{"compound": "Sc₄Ge₂O", "space_group": "I4/mmm", "method": "PBEsol", "density of states N(E) averaged over approximately E_F ± 0.2 eV [states/eV per atom]": 1.048, "arithmetic mean of the Voigt and Reuss shear moduli [GPa]": 53.22, "E_Hill [GPa]": 136.4, "C11 [GPa]": 205.8, "C12 [GPa]": 56.34, "C13 [GPa]": 66.43}
{"compound": "Hf₃Ta₂NbN₆", "space_group": "P3m1", "system": "neutral Nb_{Hf} (site 2 of 3), 48-atom simulation cell, with respect to the elemental phases", "method": "r2SCAN", "E_f [eV]": 1.02}
{"compound": "Rh₃NiZn₄", "space_group": "P4/mmm", "system": "Au_{Rh} (8-fold site), 1 out of 12", "method": "r²SCAN+SOC", "remark": "doubtful", "density of states N(E) averaged over approximately E_F ± 0.4 eV [states/eV per atom]": 0.482}
{"compound": "Ca3TaNb3N8", "space_group": "R-3m", "method": "PBEsol", "C33 [GPa]": 324.6, "C44 [GPa]": 111.5, "Poisson's ratio (Voigt–Reuss–Hill average)": 0.208}
{"compound": "BaVO₃", "space_group": "R3̄m", "method": "r2SCAN", "mean atomic volume [Å³/atom]": 12.2}
{"compound": "TiRu2Ge", "system": "(110) film, about 8 Å thick, with Sn for the outermost Ge", "method": "PBEsol", "average nearest-neighbor distance ⟨d_NN⟩ [angstrom]": 2.554, "vertical height h between the lowest and highest atoms [angstrom]": 7.223, "distance from a substituted site to the nearest host atom in the film [angstrom]": 2.662}
{"compound": "ordered Cs₀.₇₅Rb₀.₂₅F₂", "space_group": "Immm", "method": "r2SCAN", "enthalpy of formation [eV/atom]": -1.86}
{"compound": "Zr2Pt2GaBi", "space_group": "I-42d", "system": "(110) surface, 4.5 Å film", "method": "PBEsol", "work function φ [eV]": 3.92}
{"compound": "K4CdBr6", "space_group": "R-3c", "system": "neutral Br vacancy, 44-atom cell", "method": "DSH", "calculated maximum bandgap in the neighbourhood of the Fermi energy [eV]": 3.165, "calculated HOMO-LUMO gap [eV]": 2.597, "net spin magnetic moment per cell [μ_B]": 1, "max. atomic spin moment m_s [μ_B]": 0.276}
{"compound": "TaNb2ReS8", "space_group": "Imm2", "system": "As substituting for S (site 3 of 4), 1 in 16", "method": "rVV10", "density of states N(E) averaged over approximately E_F ± 0.4 eV [states/eV per atom]": 0.443}
{"compound": "ordered Zr₀.₅Ti₀.₅CuSi₂", "space_group": "P4mm", "system": "neutral V_{Ti}, supercell size: 32 atoms", "method": "PBEsol", "density of states N(E) averaged over approximately E_F ± 0.4 eV [states/eV per atom]": 0.416}
{"compound": "BaCaFeN2", "space_group": "C2/m", "method": "HSE06", "remark": "not the ground state; doubtful: it includes the strain energy of another functional's geometry", "enthalpy of formation [eV/atom]": -0.54}
{"compound": "TiFeCoGa", "space_group": "F4̄3m", "system": "neutral V_{Fe}, 32-atom simulation cell, with respect to the elemental phases", "method": "MS-PBEl", "remark": "doubtful: it includes the strain energy of another functional's geometry", "E_f [eV]": 1.27}
{"compound": "Na₃Sr₂CaSb₂Bi", "space_group": "Amm2", "system": "neutral V_{Bi}, supercell size: 36 atoms", "method": "HSE06", "net spin magnetic moment per cell [μ_B]": 1, "max. atomic spin moment m_s [μ_B]": 0.032}
{"compound": "Ti4InGeC2", "space_group": "P-6m2", "system": "(11-20) surface, 4.6 Å film", "method": "r²SCAN+SOC", "density of states N(E) averaged over approximately E_F ± 0.2 eV [states/eV per atom]": 0.575}
{"compound": "AgSnBi", "space_group": "I4mm", "method": "r2SCAN", "remark": "doubtful", "avg. Fermi velocity v_F [10⁵ m/s]": 8.335}
{"compound": "La₈PtAs₃Te₄", "space_group": "R3̄m", "method": "r2SCAN", "lattice parameter a [angstrom]": 8.895, "c-axis length [angstrom]": 22.32}
{"compound": "CuInSn₂", "space_group": "P4/mmm", "system": "Ga_{In}, x_Ga = 25%", "method": "r2SCAN", "remark": "doubtful: the k-mesh, or the interpolation on it, may be too coarse", "lattice parameter a [angstrom]": 3.309, "c-axis length [angstrom]": 8.122, "mean distance between the dopant and its 12 nearest neighbours [angstrom]": 3.342}
{"compound": "RuCo2Ni2", "space_group": "C2/m", "method": "SevenNet-l3i5 (machine-learned potential)", "arithmetic mean of the Voigt and Reuss shear moduli [GPa]": 90.53, "E_Hill [GPa]": 240.7, "Poisson's ratio (Voigt–Reuss–Hill average)": 0.329, "isotropic aggregate V_P [km/s]": 6.014, "aggregate shear-wave velocity V_S [km/s]": 3.034, "elastic Debye temperature θ_D [K]": 450.6}
{"compound": "VW", "system": "(100) film, about 8 Å thick", "method": "BEEF-vdW", "total magnetic moment per atom [Bohr magnetons per atom]": 0.35}
{"compound": "VCrFeGa", "space_group": "F-43m", "system": "In substituting for Ga, 1 in 8", "method": "r2SCAN", "remark": "doubtful", "lattice parameter a [angstrom]": 5.883, "mean distance between the dopant and its 8 nearest neighbours [angstrom]": 2.640, "lattice volume change on a per-atom basis [%]": 2.566}
{"compound": "molybdenum dinitride", "space_group": "P6̄m2", "system": "As_{N}, 1 out of 36", "method": "r2SCAN", "substitutional energy [eV]": 3.73}
{"compound": "NbV3O10", "space_group": "P1", "method": "evGW0@PBEsol", "calculated E_gap [eV]": 3.70}
{"compound": "Co₄Ga₃Ge(110)", "space_group": "P4/mmm", "system": "d_slab = 6.0 Å", "method": "PET-OMat-S (machine-learned potential)", "surface energy σ [J/m²]": 1.12}
{"compound": "Nb₅BGe₃", "space_group": "P6₃/mcm", "system": "neutral V_{Nb} (17-fold site), supercell size: 36 atoms", "method": "r²SCAN+SOC", "density of states N(E) averaged over approximately E_F ± 0.4 eV [states/eV per atom]": 0.439}
{"compound": "KH₂N", "space_group": "P2₁2₁2", "system": "neutral V_{H}, 32-atom simulation cell, with respect to the elemental phases", "method": "LDA", "remark": "doubtful: it includes the strain energy of another functional's geometry", "E_f [eV]": 2.84}
{"compound": "CaFeGaO₄", "space_group": "Cmcm", "system": "neutral Liᵢ, supercell size: 28 atoms", "method": "DSH", "calculated HOMO-LUMO gap [eV]": 2.968, "net spin magnetic moment per cell [μ_B]": 1, "max. atomic spin moment m_s [μ_B]": 4.224}
{"compound": "ordered Ga₀.₆₂₅Al₀.₃₇₅As₀.₅Sb₀.₅", "space_group": "Cm", "method": "r2SCAN", "enthalpy of formation [eV/atom]": -0.35}
{"compound": "ordered Al₀.₅Ga₀.₅", "space_group": "Amm2", "system": "Mg_{Al} (next to 8 Al and 2 Ga), 1 out of 15", "method": "PET-OMAD-S (machine-learned potential)", "substitutional energy [eV]": 0.00}
{"compound": "In5AlAs4Sb2", "space_group": "P1", "system": "Se substituting for Sb (next to 1 Al and 3 In), 1 in 4", "method": "LDA", "remark": "doubtful: it includes the strain energy of another functional's geometry", "substitutional energy [eV]": -0.44}
{"compound": "La3Pt2In3", "space_group": "P-62m", "method": "r2SCAN", "lattice parameter a [angstrom]": 7.893, "c-axis length [angstrom]": 3.926, "ρ [g/cc]": 9.026, "average nearest-neighbor distance ⟨d_NN⟩ [angstrom]": 3.089, "shortest nearest-neighbor distance [angstrom]": 3.074}
{"compound": "Pb7S6Se", "space_group": "R-3", "system": "neutral S vacancy, 28-atom cell", "method": "PBEsol", "calculated maximum bandgap in the neighbourhood of the Fermi energy [eV]": 0.278, "calculated HOMO-LUMO gap [eV]": 0.278}